Computed values

Q: What does PBEsol+U, of the electrons alone, at long wavelengths give for CaCrO7P2 (space group P2_1/c, no. 14)?
A: The refractive index is 1.753 and the birefringence is 0.027.